DFT results

Crystal & Symmetry & Theory & Intensity reflection coefficient at 450 nm [%] & Intensity reflection coefficient at 550 nm [%] & Intensity reflection coefficient at 633 nm [%] & Intensity reflection coefficient at 650 nm [%] \\
\hline
Sc3Cu4Sn2Si2 & Immm & r²SCAN & 52 & 50 & 51 & 51 \\
Mg-Hf-Ir-Pt compound MgHfIrPt & F-43m & r²SCAN & 34 & 38 & 61 & 63 \\
Zr-Ni-Cu-In compound ZrNiCuIn & F-43m & r²SCAN & 44 & 40 & 44 & 46 \\
copper gallium selenide (CuGa2Se4) & P-42m & r²SCAN & 22 & 17 & 15 & 14 \\
Y8As3Se5 & R-3m & r²SCAN & 20 & 10 & 12 & 22 \\
Zr8O3N & C2/m & r²SCAN & 46 & 50 & 52 & 53 \\
zirconium zinc antimonide (Zr2ZnSb) & P21/m & r²SCAN & 44 & 45 & 45 & 45 \\
Cu-Au-In compound Cu3AuIn & Imma & r²SCAN & 55 & 66 & 69 & 71 \\